DFT results

r2SCAN+rVV10 gives Pb2SeTe (P4/nmm, No. 129) (+2.4% (001) biaxial strain) a mean in-plane stress (negative in compression) of 2.813 GPa.
r²SCAN gives GaBNSb (P3m1, No. 156) (+3.6% (0001) biaxial strain) a mean in-plane stress (negative in compression) of 8.524 GPa.